We ran HSEsol on C4 Si3 Sn1 (11-20) (space group R3m) (6.4 Å thin film) and found that its calculated band-gap energy is 1.2 eV.
We ran GGA-PBEsol on L12 Pt3Zn (111) (space group Pm-3m) (4.5 Å thin film) and found that its work function φ is 5.4 eV.
When Co2AlFe (Fm-3m) is measured, the saturation moment per atom is 1.38 μB. When Co2AlFe (space group P4/mmm) is calculated with r²SCAN, the magnetization M is 1.3 μB per atom.
We ran HSE06@PBE on C3 Ge2 Si3 (110) (space group Fmm2) (9.5 Å thin film) and found that its calculated band-gap energy is 0.4 eV.
When Fe1 Mn1 V2 (110) (space group P4/mmm) (6.0 Å thin film) is calculated with GGA-PBE (remark: doubtful), the work function φ is 4.7 eV.
We ran GGA-PBEsol on Al6 Ni5 Pd1 (001) (space group C2/m) (12.3 Å thin film) and found that its work function φ is 4.8 eV.
We ran SevenNet-l3i5 (machine-learned potential) on Ga1 O3 Sc1 (space group R32) and found that its G_Hill is 74.52 GPa, its modulus of elasticity (Hill average) is 196.6 GPa, its C11 is 310.7 GPa, its C12 is 148.5 GPa, its C13 is 116.4 GPa and its C33 is 261.3 GPa.
When Ti substituting for Bi in LuBi2O4Cl (space group P4/mmm) (12.5% Ti) is calculated with PW91, the net spin magnetisation per cell is 0.938 μB and the maximum spin magnetic moment on a single atom is 0.783 μB.
In experiments on CdTe (zinc blende, F-43m), the electron affinity is 4.3 eV. We ran BLYP on wurtzite CdTe (10-10) (space group P63mc) (12.1 Å thin film) and found that its E_vac − E_CBM is 3.9 eV.
We ran GGA-PBEsol on a neutral La interstitial in LaPd2As2 (space group I4/mmm) (25-atom cell, from the pure elements) (remark: doubtful: it includes the strain energy of another functional's geometry) and found that its formation enthalpy is 2.4 eV.
Measurements on bulk SnS2 (CdI2 type, P-3m1) find a smallest direct gap of 2.88 eV (single crystal, forbidden direct transitions, optical absorption). When a free-standing 2D crystal of 2H-SnS2 (space group P-3m1) (layer number N = 1) is calculated with HSE06@PBE, the calculated Eg^dir is 2.668 eV.
We ran MACE-MPA-0 (machine-learned potential) on a free-standing 2D crystal of Ge1 Mg1 O4 Sn2 and found that its highest Γ-point phonon frequency of the simulation cell is 525.0 cm-1.
When the (100) surface plane of anhydrite (CaSO4) (space group Cmcm) (7.0 Å thin film) is calculated with LDA (remark: doubtful: it includes the strain energy of another functional's geometry), the E_surf is 0.4 J m⁻².
When S1 Se1 Zn2 (space group R3m) is calculated with HSE, the calculated band-gap energy is 2.5 eV.
When Li1 Sb1 Te2 (11-20) (space group P-3m1) (8.5 Å thin film) is calculated with HSE06@PBE, the calculated Eg^dir is 1.031 eV.
We ran GGA-PBEsol on Br1 Cl3 Cs4 (space group Im-3m) and found that its low-frequency dielectric constant is 9.